Simulation summary

Q: What does PET-OMAD-S (machine-learned potential) give for LuScC3N6 (space group R3)?
A: The formation energy from the elements is -0.68 eV/atom.

Q: What does DFT (r2SCAN) give for the W_Ti defect in hafnium titanium indium nitride Hf2TiInN (space group P4/mmm, tetragonal) (1/6 substitution)?
A: The substitutional energy is 1.71 eV.

Task: estimate the DFT (r2SCAN) result for the neutral He_i defect in intermetallic LaSnBi2 (space group P4/mmm, tetragonal) (simulation box of 32 atoms).
Answer: greatest distance moved by any host atom 0.320 Å

Q: What does DFT (LDA) give for intermetallic Ag5Al2(110) surface (space group I4/mmm, tetragonal) (d_slab = 8.7 Å)?
A: The density of states within about 0.2 eV of the Fermi energy is 0.276 states/eV per atom.

Q: What does HSE12s give for intermetallic Ta3Ru (space group Fm-3m, cubic)?
A: The density of states within about 0.4 eV of the Fermi energy is 0.617 states/eV per atom.

Q: What does hybrid DFT (HSE06) give for the (010) face of indium gallium sulfide InGaS2 (space group P2_1/m, monoclinic) (d_slab = 11.0 Å)?
A: The specific surface energy is 0.23 J/m^2.

Task: estimate the DFT (r2SCAN) result for the neutral Te_Se defect (site 2 of 2) in a sheet of ReSeTe (simulation box of 36 atoms) (remark: doubtful).
Answer: ionization energy 5.06 eV

Q: What does hybrid DFT (HSE06) give for the neutral V_Pt defect (site 2 of 4) in intermetallic Ta2Pt9In (space group P4/mmm, tetragonal) (simulation box of 24 atoms)?
A: The density of states within about 0.4 eV of the Fermi energy is 0.421 states/eV per atom.

Q: What does DFT-PBEsol give for intermetallic La5Tl3 (space group I4/mcm, tetragonal)?
A: The lattice parameter a is 12.67 Å, the c is 6.248 Å, the mass per unit volume is 8.664 g/cc, the average nearest-neighbour interatomic distance is 3.246 Å and the shortest interatomic distance is 3.124 Å.

Q: What does DFT (r2SCAN) give for the zirconium niobium gallium carbide Zr3NbGa2C2 (space group P3m1, trigonal)?
A: The formation energy from the elements is -0.80 eV/atom.

Task: estimate the HISS result for the neutral V_S defect (next to 2 Ti and 1 Zr) in a sheet of zirconium titanium sulfide Zr2TiS6 (simulation box of 27 atoms) (remark: doubtful).
Answer: ionization energy 6.30 eV

Q: What does hybrid DFT (HSE06) give for Cd2Zn2S3Te (space group Pm)?
A: The calculated maximum gap around the Fermi energy is 1.650 eV and the calculated occupied-unoccupied gap is 1.650 eV.

Task: estimate the hybrid DFT (HSE06) result for Ru4GeSi3(110) surface (space group P4/mmm, tetragonal) (d_slab = 6.2 Å).
Answer: work function Φ 4.86 eV

Q: What does HISS give for the (010) face of hafnium titanium molybdenum nitride HfTiMo2N4 (space group C2/m, monoclinic) (d_slab = 5.8 Å)?
A: The work function Φ is 2.90 eV.

Task: estimate the DFT-PBEsol result for intermetallic MoRh6Ga (space group P4/mmm, tetragonal).
Answer: bulk modulus B0 274 GPa

Task: estimate the r2SCAN+SOC result for the (100) face of potassium silver indium chloride KAgInCl6 (space group C2, monoclinic) (d_slab = 13.8 Å) (remark: doubtful: it includes the strain energy of another functional's geometry).
Answer: specific surface energy 0.15 J/m^2

Task: estimate the hybrid DFT (HSE06) result for NiRb2Br4Cl2 (space group I4/mmm, tetragonal).
Answer: calculated maximum gap around the Fermi energy 0.792 eV and calculated occupied-unoccupied gap 0.792 eV

When undoped HfO2 (monoclinic, P21/c) is measured, the band gap is 5.8 eV.
Q: What does DD-r2SCANH give for the Mg_Hf defect in baddeleyite-type HfO2 (1/8 substitution)?
A: The calculated maximum gap around the Fermi energy is 3.802 eV, the calculated occupied-unoccupied gap is 2.385 eV, the total magnetic moment per cell is 2 μB and the max. atomic spin moment ms is 0.762 μB.

Task: estimate the DFT (r2SCAN) result for the Ge_Al defect (site 1 of 3) in intermetallic TiAl5 (space group C2/m, monoclinic) (1/30 substitution).
Answer: substitutional energy 0.26 eV

Q: What does DFT-PBEsol give for intermetallic VRuNiGa (space group I-4m2, tetragonal)?
A: The bulk modulus B0 is 231 GPa.

Q: What does MACE-MPA-0 (machine-learned potential) give for MgZn2HgSSe3 (space group Pm)?
A: The transverse acoustic velocity vT in polycrystalline form is 1.911 km/s and the θD from the mean sound velocity is 217.4 K.

Q: What does DFT-PBEsol give for the (100) surface of CaMnFeGe2 (space group I-4m2) (7.7 Å film)?
A: The density of states within about 0.2 eV of the Fermi energy is 0.619 states/eV per atom, the degree of spin polarisation around EF is -23.73 % and the max. atomic spin moment ms is 2.932 μB.

Task: estimate the SevenNet-0 (machine-learned potential) result for CaVGe3 (space group P63/mmc).
Answer: formation energy from the elements -0.38 eV/atom

Task: estimate the PET-MAD-S 1.6 (machine-learned potential) result for InAlBaPo4 (space group I222, orthorhombic).
Answer: bulk modulus B0 21 GPa

Q: What does WC give for a (10-10) film of TaPd3 (about 14 Å thick ({10-10} on the underlying hexagonal axes))?
A: The density of states within about 0.2 eV of the Fermi energy is 0.597 states/eV per atom.

Task: estimate the hybrid DFT (HSE06) result for the (111) surface of Ba2MgH6 (space group Fm-3m) (9.2 Å film).
Answer: distance between the top and bottom atomic planes of the slab 6.725 Å and shortest interatomic distance 1.912 Å

Task: estimate the rev-vdW-DF2 result for the Ge_Ga defect in molybdenum gallium carbide Mo2Ga2C (space group P6_3/mmc, hexagonal) (1/16 substitution).
Answer: density of states within about 0.4 eV of the Fermi energy 0.430 states/eV per atom

Q: What does HSE12 give for Ba4SbI5(100) surface (space group C2/m, monoclinic) (d_slab = 10.1 Å)?
A: The electron affinity is 2.23 eV.

Q: What does r2SCAN+rVV10 give for MnGeCl4 (space group C2/m)?
A: The V/N is 23.9 Å³ per atom.

Q: What does DFT-PBEsol give for the Ag_In defect (site 1 of 2) in intermetallic PtPd12In3 (space group P4/mmm, tetragonal) (1/6 substitution)?
A: The substitutional energy is 1.85 eV.

Task: estimate the MACE-MPA-0 (machine-learned potential) result for a substitutional boron impurity at the copper site in chalcopyrite copper aluminum selenide (1 in 8).
Answer: substitutional energy 3.33 eV

Q: What does DFT (LDA) give for intermetallic Sr2Pd(101) surface (space group I4/mcm, tetragonal) (d_slab = 7.6 Å) (remark: doubtful: the cell's symmetry or starting geometry may have kept it from a lower structure)?
A: The work function Φ is 1.80 eV.